Relaxed structures from a DFT study of Si on Al's site near the interface of amorphous Al2O3 on amorphous SiO2

They can include metastable forms and reference structures, such as a clean host or a free molecule. Learned potentials proposed many of the starting structures, and made any amorphous part.

A periodic cell (Al51O148Si36, charge +1), relaxed in r2SCAN:
235
Lattice="11 0 0 0 11 0 0 0 24.3453" pbc="T T T"
Al 2.484 7.86 0.002
Al 2.59 3.083 0.21
O 3.065 6.184 0.184
Si 7.091 7.362 0.173
Al 5.976 3.534 0.345
Si 8.774 5.111 0.342
O 4.095 8.703 0.332
Si 4.254 0.589 0.387
O 4.153 2.198 0.37
O 1.138 2.147 0.536
O 2.784 10.98 0.568
Al 1.109 0.385 0.827
Al 10.577 2.917 0.923
O 7.6 4.258 1.102
O 6.071 6.594 1.118
Al 9.826 7.712 1.175
O 8.101 8.313 1.16
O 9.531 1.63 1.278
O 9.388 6.019 1.621
O 2.743 4.064 1.71
O 1.923 7.748 1.677
O 5.039 0.049 1.77
Al 2.489 5.946 1.979
Al 4.392 9.367 2.002
O 5.451 3.893 2.068
O 0.003 3.762 2.457
O 0.822 10.741 2.498
Al 8.518 1.238 2.568
O 10.533 8.454 2.561
Al 7.462 9.079 2.709
O 7.477 10.813 2.708
Al 3.978 3.453 2.838
Al 5.521 6.646 2.753
O 5.741 8.49 2.788
Al 1.317 8.982 2.836
Al 7.085 4.055 2.906
Al 10.015 5.117 2.966
O 7.107 2.214 3.134
O 3.832 6.332 3.122
Al 5.877 0.883 3.22
O 3.14 9.595 3.19
O 1.485 5.557 3.489
O 4.392 1.931 3.669
O 8.679 4.248 3.741
Al 1.19 3.714 3.811
Al 0.372 0.693 3.908
O 9.688 1.31 3.932
O 6.388 5.566 3.862
O 1.593 1.952 4.046
O 8.329 8.35 4.024
O 3.008 3.902 4.339
O 10.061 6.233 4.264
Al 10.177 7.965 4.304
O 0.972 8.447 4.507
O 5.515 10.76 4.616
Al 2.924 5.765 4.706
Al 3.845 10.152 4.716
Al 3.201 2.146 5.061
Al 9.465 2.418 5.296
O 10.959 3.493 5.268
Al 9.073 5.21 5.382
O 0.257 10.769 5.445
O 2.978 0.398 5.614
Al 6.149 5.921 5.683
O 3.511 8.71 5.672
O 4.339 5.655 5.751
Al 7.853 8.199 5.758
O 7.922 6.376 5.973
Al 1.813 8.247 6.015
O 7.968 10.038 6.045
O 8.498 3.637 6.128
O 6.046 7.724 6.066
O 9.796 8.307 6.138
O 1.964 6.525 6.197
Al 6.479 10.997 6.168
Al 9.672 10.452 6.4
O 6.6 1.647 6.5
Al 1.566 0.062 6.619
O 9.614 1.287 6.629
O 3.52 2.877 6.679
O 10.282 5.52 6.698
O 6.086 4.532 6.899
Al 4.706 8.465 6.927
Al 10.976 3.979 7.004
Al 7.134 3.14 7.107
Al 4.329 4.514 7.217
O 5.585 9.965 7.224
O 1.643 9.448 7.392
O 1.571 4.204 7.628
Al 9.832 6.935 7.633
O 1.277 1.425 7.669
Al 1.869 5.912 7.943
O 10.065 10.522 8.142
Al 2.526 2.768 8.244
Al 10.525 1.33 8.309
O 10.154 3.128 8.341
O 3.61 5.864 8.311
O 0.455 6.962 8.471
O 8.754 8.134 8.498
O 3.989 8.757 8.549
O 8.712 5.704 8.726
O 7.366 3.293 8.905
O 4.267 3.588 8.93
Al 2.416 9.368 9.046
Al 5.691 9.627 8.988
Al 8.911 9.729 9.209
Al 8.984 4.052 9.319
O 7.303 10.412 9.289
Al 7.74 7.006 9.393
O 6.216 7.925 9.592
O 5.04 0.146 9.69
Al 5.84 3.643 9.798
O 1.925 2.715 9.919
O 2.413 10.862 9.962
O 10.836 1.047 10.146
Al 3.755 5.332 10.112
O 1.776 5.448 10.054
Al 0.677 6.869 10.253
O 1.896 8.191 10.325
O 5.635 5.287 10.356
Al 6.661 0.668 10.492
Al 1.575 1.238 10.824
O 9.517 9.887 10.807
O 8.294 1.248 10.878
O 9.802 4.162 10.858
O 5.916 2.415 11.077
O 7.776 6.749 11.121
O 4.009 6.852 11.123
Al 4.03 10.846 11.101
Si 9.649 0.435 11.176
Al 1.517 3.962 11.234
Al 5.866 6.977 11.212
O 10.307 7.271 11.157
O 3.32 4.16 11.641
Si 2.952 7.982 11.631
O 3.724 9.321 11.835
O 5.814 10.935 11.918
O 3.065 0.967 12.072
Si 9.052 7.085 12.131
O 0.944 2.393 12.183
O 7.608 3.984 12.178
Si 9.187 4.298 12.359
O 0.911 5.043 12.497
Si 6.445 2.98 12.569
O 10.19 0.638 12.684
O 2.021 7.42 12.802
O 6.023 7.786 12.766
O 9.262 5.758 13.023
O 8.593 8.271 13.116
Si 3.711 4.039 13.244
Si 10.789 2.016 13.308
O 5.319 3.899 13.282
O 9.745 3.216 13.388
Si 6.108 0.262 13.481
O 6.869 1.711 13.48
Si 1.637 6.006 13.547
Si 3.248 1.114 13.709
Si 7.098 8.429 13.777
O 3.129 2.705 13.976
O 3.06 5.311 14.005
O 6.914 10.034 14.096
O 4.67 0.514 14.168
O 2.156 0.237 14.492
O 0.154 1.737 14.846
O 0.665 6.381 14.757
O 7.069 7.724 15.227
Si 1.074 0.664 15.627
Si 0.006 6.522 16.213
O 0.288 10.392 16.19
O 9.819 5.441 16.462
O 10.391 8.005 16.453
O 1.817 1.384 16.843
Si 6.891 7.858 16.821
O 5.412 7.318 17.2
O 7.121 9.438 17.247
O 1.185 6.285 17.28
Si 10.721 9.348 17.29
O 8.158 1.211 17.643
O 7.815 6.752 17.555
O 1.73 3.772 17.805
Si 8.841 5.529 17.763
O 3.227 8.353 17.938
O 8.158 4.038 17.961
O 9.462 9.988 18.053
Si 7.975 10.594 18.061
Si 1.879 2.229 18.198
Si 1.897 5.29 18.314
O 3.46 5.732 18.328
Si 4.263 7.152 18.287
O 0.736 8.991 18.489
Si 8.039 2.547 18.631
O 3.313 1.975 18.909
O 9.748 6.057 19.007
Si 2.231 8.976 19.041
O 0.765 1.687 19.27
O 6.609 2.282 19.385
O 2.666 10.474 19.368
O 7.259 10.711 19.52
O 9.165 2.53 19.82
O 1.157 5.372 19.765
O 4.828 7.34 19.822
Si 3.346 0.779 20.003
Si 6.39 0.895 20.222
O 4.854 0.449 20.344
Si 10.689 5.834 20.304
O 2.403 8.038 20.368
Si 0.797 1.395 20.881
Si 3.793 7.556 21.05
Si 9.622 3.204 21.234
O 9.836 4.777 21.166
O 2.383 1.212 21.264
O 10.921 7.036 21.336
O 10.936 0.124 21.381
O 6.793 1.061 21.746
O 0.083 2.621 21.652
O 3.696 6.251 22.001
O 4.32 8.774 22.001
O 8.496 2.932 22.354
O 9.909 9.07 22.448
Si 0.035 7.915 22.675
Si 10.181 10.63 22.747
Si 7.73 1.613 22.915
O 1.587 8.331 22.982
O 8.825 0.431 23.114
O 2.618 4.054 23.156
Si 3.698 5.235 23.263
Si 5.02 9.208 23.348
O 6.428 8.443 23.522
O 5.038 10.81 23.538
O 5.143 4.643 23.637
O 8.047 6.264 23.782
O 10.629 7.247 24.097
O 0.11 10.629 24.052
O 6.806 2.072 24.157
O 9.985 4.192 24.245

A periodic cell (Al51O148Si36, charge +1), relaxed in r2SCAN:
235
Lattice="11 0 0 0 11 0 0 0 24.3453" pbc="T T T"
Al 2.328 8.737 0.031
Al 2.547 2.844 0.062
Si 5.322 0.913 0.185
Si 7.155 7.469 0.196
O 1.054 1.946 0.308
O 3.007 6.103 0.289
O 4.168 8.655 0.269
O 4.192 2.08 0.446
Si 8.92 5.196 0.376
Al 6.015 4.861 0.547
O 2.553 10.406 0.684
Al 0.995 0.246 0.822
Al 10.53 2.828 0.797
O 9.397 1.598 1.127
O 7.658 4.379 1.083
O 6.087 6.593 1.122
Al 9.875 7.78 1.231
O 8.108 8.359 1.212
O 9.531 6.061 1.642
O 1.892 8.065 1.623
O 5.227 0.17 1.672
O 2.655 3.539 1.707
Al 4.118 9.726 1.786
Al 2.393 6.376 1.886
O 5.44 4.146 2.037
Al 4.207 2.966 2.2
O 10.934 3.539 2.364
O 0.671 10.878 2.538
Al 8.531 1.321 2.559
O 10.531 8.553 2.606
O 5.651 8.627 2.664
Al 5.403 6.84 2.838
Al 7.389 9.148 2.766
O 7.51 10.884 2.783
O 1.219 5.529 2.874
Al 1.294 9.198 2.899
Al 7.148 4.167 2.956
Al 10.336 5.148 2.963
O 7.093 2.32 3.07
Al 1.55 3.679 3.131
O 3.676 6.529 3.169
O 3.12 9.832 3.224
Al 5.97 0.905 3.303
O 4.448 1.961 3.607
O 8.763 4.41 3.652
O 6.364 5.714 3.848
Al 0.34 0.891 3.947
O 1.667 2.021 3.909
O 9.621 1.381 3.95
O 8.295 8.36 4.02
O 2.848 4.083 4.324
O 10.194 6.268 4.301
Al 10.191 7.997 4.317
O 0.996 8.533 4.515
Al 3.865 10.287 4.745
O 5.562 10.804 4.658
Al 3.035 5.773 4.757
Al 3.16 2.354 4.983
Al 9.143 5.195 5.327
Al 9.417 2.378 5.411
O 10.873 3.336 5.4
O 0.259 10.898 5.455
O 2.998 0.549 5.613
O 3.558 8.793 5.648
Al 6.22 5.96 5.718
O 4.414 5.724 5.788
Al 7.881 8.223 5.769
O 8.368 3.654 6.023
O 7.998 6.394 5.962
Al 1.869 8.312 5.99
O 1.993 6.568 6.122
O 6.096 7.752 6.105
O 9.816 8.369 6.125
O 7.975 10.049 6.07
Al 6.51 0.029 6.229
Al 9.694 10.427 6.43
O 6.547 1.685 6.537
Al 1.596 0.149 6.604
O 9.492 1.234 6.727
O 3.519 2.992 6.651
O 10.291 5.488 6.714
Al 4.731 8.504 6.918
Al 10.988 3.938 7.021
O 6.106 4.608 6.976
Al 7.107 3.176 7.127
Al 4.347 4.566 7.249
O 5.595 9.995 7.253
O 1.681 9.51 7.358
Al 9.808 6.896 7.632
O 1.269 1.467 7.696
O 1.555 4.237 7.676
Al 1.85 5.944 7.873
Al 2.529 2.814 8.248
O 10.121 10.479 8.171
Al 10.509 1.317 8.334
O 3.569 5.89 8.32
O 10.122 3.115 8.357
O 0.458 6.98 8.448
O 8.747 8.126 8.488
O 3.991 8.759 8.538
O 8.709 5.701 8.741
O 7.351 3.3 8.93
O 4.257 3.608 8.941
Al 2.421 9.392 9.03
Al 5.7 9.625 9.006
Al 8.927 9.717 9.217
Al 8.974 4.046 9.336
O 7.317 10.41 9.302
Al 7.735 7.007 9.405
O 6.213 7.929 9.611
O 5.046 0.134 9.715
Al 5.825 3.651 9.823
O 1.927 2.733 9.932
O 2.422 10.872 9.968
Al 3.719 5.352 10.129
O 1.759 5.466 10.123
O 10.831 1.04 10.168
Al 0.674 6.89 10.236
O 1.888 8.217 10.316
O 5.611 5.297 10.376
Al 6.664 0.662 10.511
Al 1.577 1.248 10.821
O 9.51 9.877 10.826
O 8.292 1.243 10.907
O 9.787 4.161 10.877
O 5.91 2.414 11.097
O 7.769 6.75 11.134
O 3.995 6.875 11.129
Al 4.024 10.842 11.119
Si 9.646 0.424 11.197
Al 5.853 6.978 11.224
O 10.301 7.263 11.158
Al 1.508 3.968 11.257
Si 2.925 7.991 11.636
O 3.315 4.165 11.666
O 3.689 9.331 11.876
O 5.813 10.924 11.939
O 3.07 0.98 12.081
Si 9.048 7.083 12.14
O 0.936 2.383 12.19
O 7.593 3.99 12.208
Si 9.175 4.297 12.376
Si 6.436 2.974 12.591
O 0.896 4.991 12.564
O 10.185 0.628 12.707
O 1.986 7.398 12.791
O 6.011 7.779 12.784
O 9.259 5.759 13.037
O 8.582 8.26 13.139
Si 10.781 2.016 13.313
O 5.309 3.885 13.313
Si 3.702 4.039 13.266
O 9.727 3.206 13.401
Si 6.099 0.254 13.501
O 6.863 1.702 13.501
Si 1.629 5.992 13.566
Si 3.24 1.117 13.716
Si 7.085 8.418 13.797
O 3.113 2.706 14
O 3.063 5.32 14.028
O 6.896 10.022 14.127
O 4.66 0.515 14.186
O 2.145 0.229 14.491
O 0.669 6.372 14.79
O 0.154 1.751 14.854
O 7.041 7.707 15.251
Si 1.04 0.634 15.606
O 0.209 10.361 16.11
Si 10.967 6.499 16.223
O 10.325 7.973 16.441
O 9.791 5.407 16.485
Si 6.853 7.813 16.844
O 1.757 1.283 16.879
O 5.381 7.258 17.235
Si 10.671 9.335 17.237
O 1.114 6.279 17.332
O 7.071 9.393 17.292
O 7.783 6.706 17.578
O 8.126 1.176 17.656
O 1.697 3.731 17.708
Si 8.824 5.498 17.792
O 3.21 8.338 17.934
O 8.179 3.991 18.021
O 9.428 9.967 18.037
Si 7.939 10.557 18.07
Si 1.838 2.207 18.176
Si 1.839 5.227 18.294
O 3.392 5.691 18.317
Si 4.207 7.106 18.298
O 0.712 9.009 18.418
Si 7.997 2.498 18.654
O 3.276 1.978 18.893
O 9.717 6.034 19.046
Si 2.191 8.986 19
O 0.728 1.728 19.292
O 6.527 2.254 19.339
O 2.608 10.489 19.344
O 7.241 10.694 19.543
O 1.087 5.188 19.747
O 4.723 7.266 19.85
O 9.037 2.397 19.928
Si 3.311 0.778 19.979
Si 6.335 0.878 20.189
O 4.811 0.408 20.318
Si 10.649 5.695 20.323
O 2.313 8.069 20.34
Si 0.79 1.398 20.891
Si 3.666 7.533 21.054
O 9.696 4.677 21.151
O 2.38 1.233 21.26
Si 9.542 3.107 21.306
O -0.001 0.086 21.397
O 10.994 6.801 21.423
O 6.709 1.115 21.722
O 0.03 2.578 21.693
O 3.42 6.252 21.99
O 4.315 8.732 21.963
O 9.94 8.948 22.227
O 8.501 2.785 22.524
Si 0.053 7.834 22.638
Si 10.187 10.471 22.664
Si 7.742 1.41 22.891
O 1.563 8.368 22.91
O 8.768 0.188 22.957
O 2.625 3.968 23.148
Si 3.513 5.304 23.298
Si 5.031 9.157 23.3
O 5.043 10.77 23.437
O 5.071 4.859 23.502
O 6.482 8.464 23.489
O 8.042 6.294 23.839
O 10.577 7.319 24.096
O 10.979 10.42 24.07
O 6.771 1.56 24.233
O 10.029 4.213 24.189

A periodic cell (Al51O148Si36, net moment 1 μB), relaxed in r2SCAN:
235
Lattice="11 0 0 0 11 0 0 0 24.3453" pbc="T T T"
Al 2.331 8.737 0.026
Al 2.544 2.845 0.052
Si 5.317 0.915 0.181
Si 7.154 7.471 0.188
O 1.044 1.953 0.29
O 2.986 6.116 0.265
O 4.168 8.655 0.254
O 4.188 2.084 0.421
Si 8.91 5.192 0.372
Al 6.004 4.864 0.547
O 2.545 10.406 0.665
Al 0.995 0.25 0.807
Al 10.523 2.83 0.792
O 9.385 1.599 1.109
O 7.65 4.38 1.08
O 6.085 6.599 1.115
Al 9.873 7.779 1.225
O 8.11 8.363 1.2
O 9.533 6.059 1.631
O 1.891 8.067 1.615
O 5.22 0.175 1.665
O 2.654 3.54 1.696
Al 4.136 9.71 1.795
Al 2.39 6.377 1.875
O 5.431 4.151 2.037
Al 4.208 2.961 2.195
O 10.927 3.538 2.358
O 0.663 10.884 2.524
Al 8.528 1.323 2.55
O 5.642 8.641 2.644
O 10.532 8.553 2.595
Al 5.405 6.848 2.844
Al 7.386 9.154 2.757
O 7.506 10.889 2.776
O 1.209 5.529 2.855
Al 1.292 9.204 2.889
Al 7.138 4.168 2.969
Al 10.334 5.152 2.959
O 7.095 2.324 3.068
Al 1.547 3.681 3.12
O 3.673 6.528 3.156
O 3.111 9.842 3.217
Al 5.967 0.914 3.3
O 4.442 1.966 3.612
O 8.763 4.411 3.653
Al 0.338 0.893 3.94
O 9.621 1.388 3.941
O 1.661 2.027 3.905
O 6.361 5.711 3.855
O 8.298 8.373 4.017
O 2.838 4.089 4.32
O 10.187 6.277 4.295
Al 10.186 8.008 4.312
O 0.983 8.55 4.51
Al 3.036 5.78 4.742
Al 3.856 10.305 4.739
O 5.558 10.814 4.66
Al 3.155 2.367 4.984
Al 9.134 5.202 5.322
Al 9.404 2.385 5.402
O 10.864 3.338 5.408
O 0.254 10.911 5.458
O 2.995 0.569 5.619
O 3.548 8.814 5.649
Al 6.21 5.964 5.72
O 4.403 5.723 5.793
Al 7.867 8.23 5.761
O 8.359 3.661 6.03
O 7.99 6.401 5.965
Al 1.862 8.328 5.982
O 1.98 6.578 6.097
O 6.085 7.759 6.097
O 9.807 8.367 6.133
O 7.966 10.053 6.078
Al 6.501 0.038 6.23
Al 9.686 10.435 6.426
Al 1.593 0.165 6.606
O 6.53 1.688 6.576
O 9.481 1.242 6.724
O 3.499 3.01 6.663
O 10.283 5.496 6.712
Al 4.722 8.509 6.916
Al 10.969 3.942 7.025
O 6.097 4.623 7.001
Al 7.097 3.187 7.135
Al 4.335 4.577 7.254
O 5.591 9.998 7.259
O 1.668 9.522 7.362
Al 9.797 6.911 7.618
O 1.254 1.476 7.709
O 1.529 4.252 7.696
Al 1.835 5.964 7.823
O 10.104 10.49 8.174
Al 10.491 1.323 8.329
Al 2.509 2.828 8.254
O 3.538 5.897 8.326
O 10.107 3.12 8.367
O 0.45 6.975 8.449
O 8.746 8.13 8.505
O 3.986 8.77 8.549
O 8.704 5.706 8.744
O 7.341 3.307 8.945
O 4.237 3.627 8.962
Al 2.409 9.393 9.026
Al 5.687 9.629 9.008
Al 8.914 9.724 9.218
Al 8.963 4.055 9.341
O 7.303 10.414 9.316
Al 7.723 7.009 9.401
O 6.206 7.937 9.63
O 5.032 0.139 9.725
Al 5.812 3.657 9.829
O 1.916 2.737 9.946
O 2.405 10.866 9.986
Al 3.699 5.353 10.129
O 10.812 1.047 10.175
O 1.75 5.464 10.178
Al 0.668 6.885 10.229
O 1.877 8.219 10.322
O 5.597 5.299 10.395
Al 6.648 0.664 10.516
Al 1.56 1.249 10.819
O 9.499 9.879 10.83
O 8.273 1.243 10.931
O 9.762 4.161 10.891
O 5.897 2.421 11.111
O 7.768 6.748 11.136
O 3.986 6.879 11.134
Al 4.004 10.835 11.121
Si 9.631 0.426 11.203
Al 5.844 6.979 11.224
O 10.309 7.258 11.176
Al 1.505 3.967 11.279
Si 2.911 7.99 11.639
O 3.309 4.157 11.693
O 3.667 9.333 11.902
O 5.799 10.922 11.947
O 3.069 0.987 12.086
Si 9.044 7.081 12.14
O 0.925 2.373 12.2
O 7.574 3.997 12.244
Si 9.159 4.298 12.39
Si 6.421 2.972 12.606
O 0.888 4.959 12.611
O 10.168 0.625 12.717
O 1.981 7.385 12.797
O 6.006 7.772 12.792
O 9.251 5.762 13.049
O 8.578 8.26 13.14
Si 10.766 2.014 13.316
O 5.296 3.872 13.347
Si 3.69 4.032 13.288
O 9.713 3.204 13.412
Si 6.086 0.25 13.506
O 6.849 1.698 13.514
Si 1.626 5.985 13.579
Si 3.231 1.113 13.719
Si 7.082 8.416 13.795
O 3.098 2.698 14.023
O 3.058 5.316 14.056
O 6.886 10.018 14.134
O 4.648 0.508 14.199
O 2.131 0.219 14.485
O 0.668 6.389 14.8
O 0.141 1.749 14.859
O 7.047 7.706 15.252
Si 1.033 0.633 15.601
O 0.203 10.365 16.116
Si 10.96 6.508 16.226
O 10.312 7.979 16.449
O 9.785 5.414 16.484
Si 6.851 7.816 16.842
O 1.763 1.287 16.866
O 5.377 7.262 17.226
Si 10.665 9.339 17.243
O 1.105 6.288 17.338
O 7.07 9.396 17.291
O 8.125 1.18 17.647
O 7.776 6.71 17.584
O 1.697 3.738 17.689
Si 8.822 5.505 17.794
O 3.202 8.337 17.919
O 8.178 3.997 18.016
O 9.424 9.972 18.044
Si 7.936 10.563 18.069
Si 1.838 2.214 18.16
Si 1.834 5.229 18.29
O 3.388 5.693 18.308
Si 4.202 7.109 18.291
O 0.709 9.011 18.419
Si 7.996 2.502 18.647
O 3.276 1.988 18.878
O 9.719 6.043 19.042
Si 2.192 8.99 18.991
O 0.725 1.736 19.269
O 6.521 2.261 19.32
O 2.613 10.496 19.314
O 7.237 10.705 19.538
O 1.081 5.178 19.739
O 4.721 7.271 19.837
O 9.035 2.399 19.918
Si 3.308 0.783 19.961
Si 6.331 0.89 20.183
O 4.808 0.415 20.298
Si 10.647 5.696 20.323
O 2.318 8.077 20.33
Si 0.785 1.405 20.871
O 9.683 4.679 21.136
Si 3.671 7.539 21.052
O 2.374 1.233 21.237
Si 9.54 3.108 21.3
O 10.983 0.099 21.363
O 0.003 6.796 21.42
O 6.7 1.141 21.709
O 0.037 2.594 21.668
O 4.325 8.738 21.948
O 3.419 6.25 21.969
O 9.955 8.952 22.193
O 8.506 2.779 22.515
Si 0.061 7.84 22.632
Si 10.184 10.475 22.64
O 8.754 0.177 22.917
Si 7.737 1.408 22.886
O 1.572 8.373 22.895
O 2.622 3.972 23.133
Si 3.507 5.309 23.288
Si 5.036 9.162 23.295
O 5.049 10.775 23.42
O 5.066 4.872 23.493
O 6.487 8.461 23.468
O 8.045 6.296 23.829
O 10.977 10.441 24.039
O 10.578 7.335 24.085
O 6.771 1.558 24.222
O 10.02 4.211 24.176

A periodic cell (Al51O148Si36, net moment 1 μB), relaxed in r2SCAN:
235
Lattice="11 0 0 0 11 0 0 0 24.3453" pbc="T T T"
Si 5.261 1.048 0.03
Al 2.356 8.426 0.036
O 2.854 6.42 0.241
Si 7.122 7.362 0.246
O 1.025 1.951 0.281
O 4.17 8.777 0.339
Si 8.864 5.132 0.459
O 2.304 10.3 0.571
Al 0.816 0.241 0.72
Al 5.88 4.664 0.721
Al 10.531 2.812 0.787
O 9.419 1.572 1.156
O 7.614 4.345 1.222
O 6.083 6.506 1.17
Al 9.832 7.758 1.242
O 8.079 8.299 1.234
O 5.045 0.356 1.585
Al 3.768 10.096 1.554
O 2.781 3.417 1.669
O 9.568 6.018 1.676
O 1.86 8.07 1.721
Al 2.423 6.438 1.978
O 10.987 3.531 2.347
O 5.436 4.514 2.453
O 0.61 10.943 2.503
Al 8.5 1.303 2.556
Al 4.234 3.287 2.645
O 10.505 8.581 2.588
O 7.439 10.878 2.691
Al 7.394 9.112 2.813
O 1.308 5.471 2.943
Al 5.522 6.699 2.929
O 5.817 8.425 2.949
Al 1.24 9.271 2.869
Al 1.619 3.614 3.041
Al 10.404 5.133 2.999
O 7.111 2.341 3.134
Al 7.227 4.193 3.103
Al 5.923 0.933 3.203
O 3.727 6.518 3.209
O 3.082 9.961 3.156
O 8.882 4.356 3.731
O 4.499 1.961 3.763
Al 0.319 0.936 3.941
O 9.587 1.375 3.963
O 1.684 2.041 3.961
O 3.089 4.019 4.142
O 6.607 5.752 4.078
O 8.386 8.431 4.086
O 10.221 6.304 4.306
Al 10.203 8.044 4.318
O 1.002 8.582 4.492
O 5.593 10.821 4.621
Al 3.115 5.731 4.729
Al 3.908 10.275 4.668
Al 3.199 2.276 5.026
Al 9.394 2.403 5.405
O 10.897 3.283 5.436
Al 9.184 5.236 5.355
O 0.264 10.931 5.449
O 3.031 0.502 5.627
O 3.593 8.782 5.587
O 4.466 5.685 5.804
Al 7.921 8.278 5.814
Al 6.299 5.985 5.853
Al 1.904 8.303 5.932
O 8.38 3.701 6.074
O 2.03 6.545 6.055
O 8.133 6.469 6.15
O 7.976 10.088 6.114
Al 6.5 0.073 6.193
O 6.154 7.752 6.229
O 9.868 8.428 6.151
Al 9.709 10.447 6.425
Al 1.608 0.134 6.591
O 6.542 1.718 6.581
O 3.494 3.02 6.648
O 9.488 1.255 6.736
O 10.366 5.472 6.716
Al 4.744 8.55 6.888
Al 10.988 3.899 7.043
O 6.134 4.645 7.103
Al 7.129 3.192 7.177
O 5.58 10.047 7.236
Al 4.356 4.568 7.276
O 1.707 9.484 7.326
Al 9.764 6.883 7.578
O 1.285 1.449 7.704
O 1.546 4.227 7.702
Al 1.82 5.944 7.792
O 10.135 10.488 8.172
Al 10.514 1.31 8.334
Al 2.525 2.812 8.262
O 3.522 5.874 8.324
O 10.13 3.103 8.393
O 0.456 6.972 8.423
O 8.756 8.123 8.497
O 4.008 8.756 8.517
O 8.733 5.689 8.77
O 4.252 3.594 8.948
O 7.37 3.288 8.98
Al 2.43 9.377 9.004
Al 5.713 9.63 8.982
Al 8.935 9.718 9.204
O 7.324 10.413 9.296
Al 8.991 4.04 9.37
Al 7.751 7.005 9.411
O 6.228 7.935 9.622
O 5.05 0.126 9.713
Al 5.822 3.651 9.832
O 1.921 2.725 9.946
O 2.424 10.855 9.957
Al 3.686 5.349 10.135
O 10.83 1.026 10.178
O 1.738 5.456 10.187
Al 0.663 6.882 10.204
O 1.884 8.21 10.296
O 5.592 5.293 10.382
Al 6.665 0.654 10.509
Al 1.577 1.233 10.818
O 9.507 9.862 10.821
O 8.289 1.228 10.927
O 9.81 4.145 10.908
O 5.904 2.408 11.104
O 7.77 6.731 11.141
O 3.991 6.878 11.117
Al 4.021 10.825 11.107
Si 9.644 0.407 11.202
Al 5.848 6.976 11.215
O 10.308 7.243 11.168
Al 1.493 3.956 11.283
Si 2.911 7.983 11.622
O 3.312 4.154 11.676
O 3.669 9.325 11.881
O 5.81 10.912 11.935
O 3.078 0.977 12.064
Si 9.05 7.067 12.145
O 0.931 2.354 12.201
O 7.598 3.977 12.214
Si 9.18 4.282 12.397
Si 6.436 2.965 12.594
O 0.899 4.936 12.633
O 10.176 0.604 12.717
O 1.979 7.372 12.772
O 6.007 7.77 12.781
O 9.261 5.747 13.052
O 8.577 8.24 13.148
Si 10.773 1.992 13.32
O 5.314 3.878 13.321
Si 3.706 4.032 13.271
O 9.715 3.18 13.418
Si 6.093 0.243 13.496
O 6.855 1.692 13.505
Si 1.64 5.979 13.578
Si 3.236 1.107 13.7
Si 7.077 8.408 13.797
O 3.116 2.693 13.997
O 3.084 5.319 14.039
O 6.897 10.015 14.12
O 4.651 0.498 14.18
O 2.128 0.211 14.449
O 0.698 6.402 14.801
O 0.142 1.73 14.861
O 7.012 7.715 15.259
Si 1.062 0.632 15.598
Si 10.987 6.521 16.227
O 0.246 10.377 16.16
O 10.336 7.993 16.434
O 9.807 5.43 16.466
O 1.843 1.326 16.806
Si 6.846 7.824 16.857
O 1.126 6.294 17.34
O 5.389 7.249 17.273
Si 10.67 9.341 17.26
O 7.06 9.405 17.303
O 8.14 1.181 17.601
O 7.804 6.729 17.567
O 1.66 3.745 17.687
Si 8.838 5.514 17.773
O 3.176 8.274 17.912
O 8.182 4.009 17.957
O 9.416 9.969 18.041
Si 1.827 2.215 18.132
Si 7.934 10.581 18.067
Si 1.835 5.226 18.301
O 3.401 5.66 18.336
Si 4.201 7.084 18.324
O 0.688 8.982 18.448
Si 7.978 2.515 18.583
O 3.242 2.022 18.899
O 9.73 6.039 19.029
Si 2.191 8.979 18.972
O 0.684 1.666 19.174
O 6.472 2.281 19.181
O 2.64 10.498 19.164
O 7.238 10.766 19.536
O 1.085 5.191 19.748
Si 3.279 0.759 19.916
O 8.988 2.417 19.875
O 4.702 7.286 19.872
Si 6.284 0.956 20.117
O 4.787 0.404 20.241
Si 10.643 5.696 20.326
O 2.325 8.142 20.355
Si 0.718 1.344 20.784
O 9.67 4.674 21.118
Si 3.658 7.577 21.089
O 2.289 1.109 21.172
O 10.813 0.104 21.269
Si 9.549 3.099 21.252
O 10.991 6.783 21.436
O 6.6 1.376 21.617
O 0.064 2.599 21.554
O 3.391 6.274 21.992
O 4.298 8.739 22.034
O 9.886 8.916 22.14
O 8.587 2.726 22.5
Si 10.014 10.463 22.543
Si 0.017 7.854 22.631
O 8.539 0.101 22.757
Si 7.66 1.441 22.804
O 1.521 8.388 22.894
O 2.394 4.156 23.303
Si 3.385 5.405 23.359
Si 5.091 9.135 23.354
O 6.445 8.266 23.472
O 5.369 10.694 23.452
O 4.892 4.92 23.702
O 8.059 6.225 23.892
O 3.92 1.781 23.961
O 10.754 10.515 23.958
O 10.561 7.376 24.105
O 6.755 1.678 24.159
O 9.959 4.173 24.215
Al 2.575 2.793 24.329
